Computed values

At the r2SCAN molecular dynamics level, the recoil ejection of Si(OH)2 from the surface of α-quartz SiO2(0001) with 9.7 geminal silanols per nm² (COM kick to Si(OH)2 along the outward normal, E_recoil = 17.04 eV, 2 Si-O bonds to slab, group's Si at depth 1.00 Å from topmost atom, A_cell = 1.44 nm², T = 0 K, one run) (remark: may be off, as the trajectory didn't conserve energy well) shows a magnetic moment summed over the atomic spheres of the Si(OH)2 at 183.05 fs of 0.00 μB, a magnetic moment summed over the atomic spheres of the Si(OH)2 at 254.7 fs of 0.00 μB and a magnetic moment summed over the atomic spheres of the Si(OH)2 at 310.47 fs of 0.00 μB.